According to HSE06, V_Zr in a-O₆₆.₆₇Zr₃₃.₃₃ (mean over sites) (remark: this method missed its lab check; a learned potential made the glass) has a vertical (Franck–Condon) -3 → -4 transition level above the VBM of 3.58 eV, a -3 → -4 charge transition level below the conduction band bottom, atoms fixed in the relaxed structure of charge state -3 of 1.63 eV, a vertical (Franck–Condon) -4 → -3 transition level above the VBM of 0.53 eV and a -4 → -3 charge transition level below the conduction band bottom, atoms fixed in the relaxed structure of charge state -4 of 4.70 eV.
According to r2SCAN, amorphous Ni60Nb40 (remark: a learned potential made the glass; this method failed its lab check) has a total thermal conductivity at 600 K of 11.3 W m-1 K-1.
According to a learned potential, amorphous Ga8Ge8S84 has a density of 2.344 g cm⁻³, an atomic number density ρ_0 of 36.845 atoms/nm³ and an average number of nearest neighbors per atom of 2.340.
According to r2SCAN+rVV10, a-Al₂O₃-Ta₂O₅-TiO₂-SiO₂ (molar ratio 40:13.8:26.2:20) (remark: a learned potential made the glass) has a ⟨Z*⟩ of Al of 3.01 e, a ⟨Z*⟩ of O of -2.05 e, a ⟨Z*⟩ of Si of 3.60 e, a ⟨Z*⟩ of Ta of 5.34 e and a ⟨Z*⟩ of Ti of 4.45 e.
At the r2SCAN+rVV10 level, amorphous Si79Y21 oxide (remark: a learned potential made the glass) shows a density of 2.880 g cm⁻³, a modulus of elasticity in tension of 70.061 GPa, an avg. CN of cations of 4.440, a bond length (mean) of 1.823 Å and an E_form of -3.142 eV/atom.
At the r2SCAN+rVV10 level, a-As₃₀S₇₀ (remark: a learned potential made the glass; this method failed its lab check; its conductivities tend to be low) shows an Allen–Feldman thermal conductivity κ_AF at T = 100 K of 0.150 W m-1 K-1, an Allen–Feldman thermal conductivity κ_AF at T = 150 K of 0.164 W m-1 K-1, an Allen–Feldman thermal conductivity κ_AF at T = 200 K of 0.171 W m-1 K-1, an Allen–Feldman thermal conductivity κ_AF at T = 250 K of 0.175 W m-1 K-1, an Allen–Feldman thermal conductivity κ_AF at T = 400 K of 0.180 W m-1 K-1 and an Allen–Feldman thermal conductivity κ_AF at T = 500 K of 0.181 W m-1 K-1.
At the r2SCAN+rVV10 level, a-Si₀.₆₂Mg₀.₁₇Ba₀.₁₁Al₀.₁O₁.₂₁N₀.₃ (remark: a learned potential made the glass) shows an ion-clamped dielectric constant of 2.81 and an ε(0) of 8.20.
At the r2SCAN with HSE06's shift level, a-In₂O₃-SnO₂ (44.9 mol% In₂O₃, balance SnO₂) (remark: a learned potential made the glass) shows a n (λ = 633 nm) of 2.124.